Computed values

* Cu5 Mg1 (space group C2/m): r²SCAN formation energy -0.01 eV/atom
* Br5 Co1 Cu2 (space group Cm): r2SCAN+U+rVV10 formation energy -0.41 eV/atom
* Li2 Nb2 S3 Se1 (space group P3m1): r²SCAN formation energy -1.43 eV/atom
* Ir1 Ni3 Zn1 (space group P2₁/c): r²SCAN formation energy -0.09 eV/atom
* Ce1 P6 Pa2 Pu3 (space group C2/m): r²SCAN formation energy -1.56 eV/atom
* Li2TlPS4 (space group I-42m): r²SCAN formation energy -0.89 eV/atom
* LiAcSbH (space group P3m1): r²SCAN formation energy -1.07 eV/atom
* Cu3 Sc1 Te4 (space group P4̄3m): r2SCAN+rVV10 formation energy -0.39 eV/atom
* Ga2 Rh1 Ru1 (space group P4/mmm): r²SCAN formation energy -0.58 eV/atom
* Bi2 O12 S3 (space group P2₁/c): r²SCAN formation energy -1.45 eV/atom [experimental value: Bi2 O12 S3 (phase not stated): formation enthalpy = -2544.3 kJ/mol, or -1.5512 eV/atom (298 K)]
* In2 Sr1 Y1 (space group P4/mmm): r²SCAN formation energy -0.52 eV/atom
* Cs2 Cu2 F7 Rb1 (space group I4/mmm): r²SCAN formation energy -2.44 eV/atom